Compound	Case	Method	Result
Si(100)(2×1) with two F atoms per dimer (one on each Si)	etch step (*Si)2(*SiF)SiF + Cl2(g) → (*Si)2SiClF + *SiClF (Cl2 breaking the Si-Si dimer bond), periodic slab with a lateral area of 1.18 nm²	r2SCAN+rVV10	Si···Cl distance in the TS, shorter of the two bonds that form 2.64 Å; Si-Cl bond length at the saddle point, longer of two new bonds 4.60 Å; TS bond distance of the Cl–Cl bond cleaved in the reaction 2.13 Å; TS bond distance of the Si–Si bond cleaved in the reaction 2.66 Å
(101) face of low cristobalite (SiO2) bearing 4.9 Cl atoms per nm²	etch step (*O)2SiCl2 + HCl(g) + H2O(g) → (*O)SiCl3 + *OH + H2O(g) (HCl breaking the Si-O back bond, with H2O as the proton's relay; once the site has reacted with 1 HCl), periodic slab with a lateral area of 1.63 nm²	r2SCAN+rVV10	Si-Cl distance at the transition state (a bond that the reaction forms) 2.29 Å; O···H distance in the TS, shorter of the two bonds that form 1.07 Å; O-H bond length at the saddle point, longer of two new bonds 1.65 Å; scissile Cl–H bond length in the transition structure 1.73 Å; scissile O–H bond length in the transition structure 1.02 Å; scissile Si–O bond length in the transition structure 1.76 Å